DFT results

Q: What does r2SCAN+rVV10 give for Ca2BeP2 (Ibam)?
A: The calculated bandgap energy is 1.09 eV.

Q: What does HSE give for B4In2N4O6TiW (No. 149)?
A: The calculated lowest direct bandgap is 2.67 eV and the calculated E_gap with SO coupling is 2.48 eV.

Task: estimate the r²SCAN result for the Ni-Ir compound NiIr2 (No. 71).
Answer: crystal density 18.82 g/cm^3, energy above the convex hull of competing phases 7 meV/atom, E_coh 6.28 eV atom⁻¹ and DOS at EF 1.02 per eV per atom

Q: What does r2SCAN+rVV10 give for Y5Rh2Te2 (yttrium rhodium telluride) (No. 64)?
A: The crystal density is 6.48 g/cm^3, the energy above the convex hull of competing phases is 16 meV/atom, the E_coh is 5.38 eV atom⁻¹ and the DOS at EF is 0.47 per eV per atom.

Q: What does r2SCAN+rVV10 give for AlAs2Ca3LiS2 (No. 14)?
A: The bulk modulus B is 59 GPa.

Q: What does r²SCAN give for the (101) surface of Pd7Se4 (P21212) (remark: on (101), next to Pd)?
A: The r2SCAN final-state (FS) energy of CH4 split into neighbouring adsorbates is 0.65 eV.

Task: estimate the HSE result for Al7BN8 (Cm).
Answer: calculated bandgap energy 5.08 eV

Task: estimate the GGA-PBEsol result for the (001) facet of LuIr2B2 (lutetium iridium boride) (No. 139) (another cut).
Answer: vacuum work function 1.89 eV